Computed values

C interstitial near the interface of SiO2 on both c-plane faces of 4H-SiC (model no. 3), 0.9 Å into the amorphous SiO2 from interface 1, the Si face, (0001), of 4H-SiC against SiO2, bonded to 1 C + 1 H at charge +2, bonded to 1 C + 1 H + 1 Si at charge -2 by HISS (remark: one site in one model; the defect moves or rebonds away from this site; the same calculation in HSE06 missed its lab check) -> effective correlation energy U (charge +1) 0.72 eV, effective correlation energy U (charge 0) 2.59 eV, effective correlation energy U (charge -1) 0.51 eV
(111) face of silicon with F at a coverage of 0.9 nm⁻² substituting for Cl in an original termination of one Cl per outermost atom, recoil ejection of SiF from the surface, single trajectory, recoil energy 7.732 eV, whole SiF group kicked along the outward surface normal, 3 Si–Si bonds to the surface, group's Si atom 2.07 Å below the topmost atom, 1.15 nm² cell, 0 K by r2SCAN molecular dynamics -> rise of the SiF (at 113.59 fs) 3.54 Å, rise of the SiF (at 139.74 fs) 4.03 Å
boron nitride (F-43m), vacancy–Be defect pair (V_N–Be_B), charge +1, spin 1/2, about C3v symmetry, nucleus: N with 4 B at 1.49 to 1.61 Å, 1.49 Å from the atom with the most spin, mean of 3 alike by r2SCAN on HSE06 geometries -> quadrupole coupling eQVzz/h of ¹⁴N -0.49 MHz, net spin on the atom (in its Voronoi cell) 0.017 electrons
boron arsenide (F-43m), Fe substituting for B at the As core of a 30° Shockley partial, Burgers vector 1/6⟨112⟩, line along ⟨110⟩, glide plane (111), core structure: glide set, with its core atoms paired along the line, one defect per 13.5 Å of line by HSE06 on r2SCAN geometries (remark: the same calculation in r2SCAN missed its lab check in Si; the core shifts or is rebuilt, so it depends on the defects' spacing) -> binding energy to the dislocation (positive if they attract, charge 0) 1.27 eV
Co on Mo's site beside O on S's site in free-standing monolayer 2H-MoS2 by r2SCAN+rVV10 -> most stable charge with Fermi level in mid gap 0.00 e
Ga2O3 (amorphous), Ga atom (bonded to 5 O at 1.88 to 2.02 Å), undefected host, quenched structure no. 6 by LAK on r2SCAN geometries (remark: such values missed their lab check; a learned potential made the glass; the sign means little, as η is near 1) -> quadrupole coupling C_Q of ⁷¹Ga -12.1 MHz
BiSbTe3 (P2/m), As dopant on a Sb site, ordered alloy by r2SCAN+rVV10 with HSE06 band edges (remark: this method missed its lab check) -> only stable charge 0.00 e
AlH(CH3)2 adsorbed on Al-terminated Ni2Al3(10-11) by detailed balance with unit sticking on RPBE//rev-vdW-DF2 (remark: the same calculation in rev-vdW-DF2 missed its lab check on binding energies) -> log10 of the desorption rate constant in s⁻¹ (200 °C) 3.7, log10 of the desorption rate constant in s⁻¹ (300 °C) 5.9, log10 of the desorption rate constant in s⁻¹ (400 °C) 7.5
dissociation of aqueous [Pt(NH2OH)(H2O)3]²⁺ into [Pt(NH2OH)(OH)(H2O)2]⁺ and H⁺, ligand, in any protonation state: hydroxylamine by r2SCAN-D4/SMD//B3LYP-D4 with no outer waters and a literature proton hydration energy (remark: the same calculation in ωB97M-V/SMD missed its lab check; the method's mean absolute error on like measurements is 4.0 log units) -> pKa at 25 °C -3.4
α-cristobalite SiO2 cut along the (101) plane and hydroxylated to 4.9 Q³ Si–OH groups per nm², etch step (*O)SiF3 + HCl(g) + H2O(g) → *OH + H2O(g) + SiClF3(g) (HCl breaking the last Si-O back bond, with H2O as the proton's relay; once the site has reacted with 2 HF), 1.63 nm² supercell by r2SCAN+rVV10 (remark: this method missed its lab check on barriers; a higher saddle may lie on the way; the saddle covers only a later part of the step; the saddle may be that of another motion) -> transition-state energy (relative to the separated reactants) -0.09 eV
adsorbed I on CH3-precovered (3.8 nm⁻²) Si-terminated PtSi(011) (cell axes ordered b < a < c), 1.58 nm² surface supercell by RPBE//rev-vdW-DF2 (remark: the same calculation in rev-vdW-DF2 missed its lab check on clean surfaces) -> adsorption energy (negative if bound) -2.33 eV, change in adsorption energy from the clean surface (positive if weaker) -0.02 eV
gaseous AlHF, name: fluorohydridoaluminium by binary-encounter-Bethe (BEB) theory on G0W0 levels//ωB97X-D3(BJ) (remark: not checked against measurements) -> total electron-impact ionization cross section at 10 eV 0.172 Å², total electron-impact ionization cross section at 12 eV 0.441 Å², total electron-impact ionization cross section at 15 eV 0.928 Å², total electron-impact ionization cross section at 20 eV 2.01 Å², total electron-impact ionization cross section at 30 eV 3.40 Å², total electron-impact ionization cross section at 50 eV 4.41 Å²